In$_4$Se$_3$S (P3m1, trigonal), Hg$_{In}$ (site 3 of 4), 1 in 16 | LDA (remark: doubtful: it includes the strain energy of another functional's geometry) | energy of substitution 1.03 eV
In$_2$Au$_4$Rb (I4/mcm, tetragonal), Sr$_{Rb}$, 1 in 4 | PBEsol | energy of substitution -1.25 eV